Simulation summary

When the nitrogen-vacancy pair (NO–VO) in InGaZnO<sub>4</sub> (P2/m, No. 10) (Ga and Zn ordered in rows, charge -1, on the O site with 2 Ga at 1.88 to 2.15 Å and 2 Zn at 1.97 Å and the O site with 2 Ga at 1.90 Å and 2 Zn at 1.99 to 2.34 Å, atom: Ga with 1 N at 1.86 Å and 3 O at 1.86 to 1.89 Å, 1.9 Å from the defect) is calculated with HSE06 ΔSCF on r²SCAN geometries (remark: such values missed their lab check, which had only other elements), the binding-energy shift of the Ga 2p photoemission peak from its position in the defect-free material is -0.85 eV.